Ta2V4O9 (P-3c1); HSE06; computed minimum vertical gap between the valence and conduction bands 2.54 eV; mass per unit volume 7.07 g/cm3; energy above the lowest-energy combination of other phases -16 meV/atom
Rb₃CoSe₃ (No. 64); HSE06; computed VBM–CBM gap 1.42 eV
YPaO4 (C2/m); r2SCAN; E_f -4.01 eV per atom
HfSnSeS₂ (No. 62); r²SCAN+rVV10; E_f -1.26 eV per atom
DyYGaAlO₆ (No. 2), point defect F(O); the study of a defect in HSE06 (on r²SCAN's structures) (remark: 4f levels left out); EC − ED of the dopant (HSE06) 1.19 eV; HSE06 defect acceptor level above the VBM 5.68 eV; HSE06 trap depth of the deepest defect level, relative to the nearest band edge 1.19 eV
Ge₄Si₄B₉As₈N₉ (No. 156), (112̄0) face; r2SCAN (remark: perhaps lowered by a distortion); surface formation energy 2.04 J/m²
cubic SnWO₄, (201) face; PBEsol; surface formation energy 0.23 J/m²
Nb3C2S2 (P-3m1), (0001) surface; r2SCAN; surface formation energy 0.06 J/m²
ScTa₄C₄ (No. 87); r2SCAN; compression modulus 246 GPa
La₄Nd₂O₉ (No. 12); r2SCAN; mean atomic volume 16.1 Å3/atom
CdSc2Te4 (Fd-3m); r²SCAN+rVV10; shear modulus of elasticity 16 GPa; E 44 GPa
NaAgSi₂O₃Se₂ (No. 3); r2SCAN; total magnetic moment per atom 0.00 μ_B/atom
Cs6TaO4 (C2221); r²SCAN+rVV10; mean atomic volume 45.8 Å3/atom
Hf₂Zr₆N (No. 164); r2SCAN; computed VBM–CBM gap 0.00 eV
Fe2Pd6B (Fm-3m); r2SCAN; mass per unit volume 10.06 g/cm3; energy above the lowest-energy combination of other phases 34 meV/atom; cohesive energy per atom 4.63 eV per atom; density of states at the Fermi level 0.29 per eV per atom
AgVF6 (C2/m); r2SCAN; mean atomic volume 14.4 Å3/atom